Calculated properties

We ran r2SCAN+rVV10 on LiSrN (space group P4<sub>2</sub>/mmc) and found that its lowest optical vibration at Γ is 119 cm⁻¹, its highest vibration at Γ, with the longitudinal shift is 653 cm⁻¹ and its mean frequency of the polar vibrations is 286 cm⁻¹.
We ran DFT-HSE06 on tetragonal TlS (space group I4/mcm) and found that its computed least direct gap is 1.48 eV and its computed band gap with spin-orbit coupling is 1.04 eV. In experiments on TlS (I4/mcm), the band gap is 0.9 eV. In experiments on TlS (α-NaFeO2 type, R-3m), the optical gap is 1.0 eV (normal conditions, approximate, optical absorption).
When BaMg4P (space group Cmcm) is calculated with DFT-r2SCAN, the share of sunlight that a flat surface absorbs is 34 %, the plasmonic quality −ε1/ε2 at 532 nm is 0.73, the reflectance at 532 nm is 63 %, the transmittance of daylight through a film 10 nm thick is 23 %, the contrast of the reflectance between polarisations at 532 nm is 19 points and the ratio of the second-greatest to the greatest of the three principal plasma energies is 0.96.
We ran r2SCAN+rVV10 on Ga<sub>2</sub>Nb<sub>3</sub>Br<sub>9</sub> (space group C2/m) and found that its formation energy is -0.91 eV/atom.
When Sc<sub>6</sub>Rh<sub>30</sub>Ge<sub>19</sub> (space group P-3) is calculated with DFT-r2SCAN, the formation energy is -0.73 eV/atom.
When CsCuH<sub>2</sub> (space group C2/c) (temperature: 600, bands: hse06, doping: 21) is calculated with Boltzmann transport at a constant relaxation time (r2SCAN's bands fitted to HSE06's, with spin-orbit coupling), the Seebeck coefficient with 10²¹ electrons per cm³ at 600 K from the bands alone is -54 μV/K, the conductivity mass with 10²¹ electrons per cm³ at 600 K is 0.57 mₑ, the complexity factor with 10²¹ electrons per cm³ at 600 K is 2.1, the peak power factor with electrons at 600 K for 10 fs is 14.5 μW/(cm K²), the peak power factor with electrons at 600 K for 10 fs along the best axis is 18.7 μW/(cm K²) and the ratio of the best axis's peak power factor with electrons at 600 K to the worst axis's at that doping is 1.7.
We ran DFT-r2SCAN on CaLaBe<sub>4</sub>C<sub>4</sub> (space group P4/mmm) and found that its volume is 10.3 Å³/atom.
When CuI (space group P-3m1) is calculated with r2SCAN+D4, the mean electron effective mass is 0.26 m_e. Measurements on CuI (F-43m) find an electron mass of 0.33 m_e (from emission band temperature shift, exciton-electron collision emission).
When NaLaSnSe<sub>4</sub> (space group Pmc2<sub>1</sub>) is calculated with DFT-HSE06, the computed band gap is 0.61 eV.
We ran DFT-PBE on MS2-LiB (space group P6<sub>3</sub>/mmc) and found that its computed band gap is 0.00 eV.
We ran DFT-PBEsol on MgCuAl<sub>2</sub> (space group Cmcm) and found that its phonon-limited resistivity at 300 K is 5.8 μΩ cm.
We ran r2SCAN+rVV10 on KLaTe2 (space group R-3m) and found that its static dielectric constant is 11.6.
When LiAgAl<sub>2</sub> (space group Fm-3m) is calculated with DFT-r2SCAN, the net magnetic moment is 0.00 μB/atom.
When cubic antiperovskite Na<sub>3</sub>OCl is calculated with DFT-HSE06, the computed band gap is 3.63 eV.
We ran r2SCAN+rVV10 on Li<sub>4</sub>PdPt<sub>3</sub> (space group P-6m2) and found that its net magnetic moment is 0.00 μB/atom.
We ran DFT-HSE06 on TlTaOI4 (space group C2) and found that its computed least direct gap is 1.63 eV.